Simulation summary

We ran r2SCAN+rVV10 on WZ AlN(0001) between (0001)-oriented ruthenium plates with no voltage across them (8 cation planes thick, hcp Ru strained to fit the film, abrupt single-domain model, with 1/3 N removed for each outermost cation at its top interface) (remark: not checked against measurements; such voltages were far off in lab checks, mostly with the wrong sign) and found that its (φ<sub>n</sub>^top − φ<sub>n</sub>^bottom)/e at zero displacement field is -1.69 V. When interstitial Cr in luzonite Ga3AlAs4 (P-43m) (an ordered alloy) is calculated with HSE06 hybrid DFT (remark: a lower state may be missing; a further charge may be stable; this method missed its lab check), the lowest thermodynamically stable charge state is 0.00 e. We ran r2SCAN meta-GGA on an O atom (bonded to 2 Ga and 1 Zn; 3.68 Å from the defect) at interstitial H (charge -1; as H on metal; nearest metals Zn at 1.6 Å, Ga at 1.9 Å, Ga at 2.9 Å, Ga at 2.9 Å and Ga at 3.0 Å) in amorphous gallium-zinc oxide (2:1 Ga:Zn) (remark: such values missed their lab check; a learned potential made the glass; usually not the lowest form at this charge) and found that its C_Q(¹⁷O) is 4.87 MHz and its electric field gradient asymmetry parameter is 0.74. When extra Cl atom at an interstitial site in an Ru(0001)/a-Al<sub>2</sub>O<sub>3</sub>/Ru(0001) sandwich (2.0 Å from the outermost electrode layer at interface 1, areal density 10.5×10¹³ cm⁻²) is calculated with LAK (remark: one site in one model; not checked against measurements), the defect formation energy at the electrode Fermi level, referenced to Cl<sub>2</sub> molecules is -2.46 eV. When the gas-phase reaction VOCl<sub>3</sub> + N<sub>2</sub>H<sub>4</sub> → VO(NH<sub>2</sub>NH)Cl<sub>2</sub> + HCl is calculated with ωB97X-D3(BJ), the activation entropy ΔS‡ at 298 K and 1 bar for the singlet pathway from isolated reactants is -183.6 J/(mol K) and the ΔZPVE from the separated reactants to the singlet TS is 2.6 kJ/mol. We ran r2SCAN meta-GGA on C on In's site at the In core of the 30° Shockley partial in InP (F-43m, #216) (Burgers vector 1/6⟨112⟩, line along ⟨110⟩, glide plane (111), core structure: glide set, with its core atoms paired along the line, one defect per 16.7 Å of line) (remark: this method missed its lab check in Si; includes the potential of a charged line, which depends on the cell) and found that its segregation energy to the dislocation with E<sub>F</sub> at VBM + 0.56 eV, sign chosen so that positive means attraction is 1.68 eV and its segregation energy to the dislocation with E<sub>F</sub> at VBM + 1.01 eV, sign chosen so that positive means attraction is 1.50 eV. We ran r2SCAN meta-GGA on the recoil ejection of N from the surface of bare tetragonal W2N(001), of the β-Mo2N type (topmost N, bonded to 5 W atoms of the slab, initial velocity along the outward normal, 1.46 nm² supercell, T = 0 K) (remark: not checked against measurements) and found that its unrelaxed removal energy of neutral N (all atoms fixed) is 8.16 eV. We ran r2SCAN+rVV10//rev-vdW-DF2 on Rh(CH<sub>2</sub>CHCH<sub>2</sub>)(CO)<sub>2</sub>* → Rh(CH<sub>2</sub>CHCH<sub>2</sub>)(CO)* + CO* on NH/Rh(111) (NH precoverage = 6.0 nm⁻²) (in-plane cell area 1.01 nm²) (remark: the same calculation in rev-vdW-DF2 missed its lab check on clean surfaces' barriers; the layer rearranges into a higher form than its reference, and a lower one may exist; the slab's lower magnetic state isn't used) and found that its reaction barrier measured from the adsorbed reactant is 0.10 eV, its transition-state energy referenced to the vapor-phase reactant is -2.76 eV and its coverage-induced shift of the transition-state energy from its clean-surface value, both relative to the gas phase is 0.78 eV.